Formula, Space group, Case, Functional, Remark, Result
Sn6GeSi5, "Pm, #6", "point defect Sb_Si (site 3 of 5), 1 out of 10", r2SCAN+SOC, -, density of states within about 0.4 eV of the Fermi level 0.154 states/eV per atom
tantalum disilicide, "P3_212, #153", "neutral point defect Va_Ta, cell size N_atoms = 27", DFT (PBEsol), -, density of states within about 0.4 eV of the Fermi level 0.293 states/eV per atom
ordered Hf0.75Ti0.25Se1.25Te0.75, "P3m1, #156", -, rVV10, -, density of states within about 0.4 eV of the Fermi level 0.328 states/eV per atom; shear modulus (Hill average) 20.67 GPa; Young's modulus (Hill average) 51.23 GPa; elastic constant C11 90.16 GPa; elastic constant C12 19.79 GPa; elastic constant C13 12.74 GPa
RuAl12, Im-3, "neutral C interstitial, 26-atom cell", hybrid DFT (HSE06), -, density of states within about 0.4 eV of the Fermi level 0.261 states/eV per atom
CaIrAl4Si2, "P4/mmm, #123", "point defect Mg_Ca, 1 out of 4", DFT (r2SCAN), -, density of states within about 0.4 eV of the Fermi level 0.199 states/eV per atom
Fe2SnBiO6, "R3, #146", "point defect Ir_Fe (3-fold site), 1 out of 8", DFT (PBEsol), not the ground state, density of states within about 0.4 eV of the Fermi level 0.483 states/eV per atom; spin polarisation near the Fermi level -92.98 %; net spin moment of the cell 31 μB; largest spin moment on one atom 3.623 μB
Mg3Ga, "Pmmn, #59", -, DFT (PBEsol), doubtful, density of states within about 0.4 eV of the Fermi level 0.408 states/eV per atom
VIr7, "Fm-3m, #225", "neutral point defect Va_Ir (next to 12 Ir), cell size N_atoms = 32", hybrid DFT (HSE06), -, density of states within about 0.4 eV of the Fermi level 0.578 states/eV per atom
Y5NiPb3, "P6_3/mcm, #193", -, r2SCAN+rVV10, -, density of states within about 0.4 eV of the Fermi level 0.650 states/eV per atom
CaRu2BSnSi, "P4mm, #99", -, DFT (LDA), -, density of states within about 0.4 eV of the Fermi level 0.305 states/eV per atom; energy of mixing from CaRu2BSi2 and CaRu2BSn2 in the P4/mmm structure -34.41 meV/atom
Nb4N5, "I4/m, #87", -, DFT (PBEsol), -, density of states within about 0.4 eV of the Fermi level 0.238 states/eV per atom
Co3NiB4, "Cm, #8", -, DFT (r2SCAN), -, density of states within about 0.4 eV of the Fermi level 0.405 states/eV per atom; energy of mixing from NiB and CoB in the Cmcm structure -3.663 meV/atom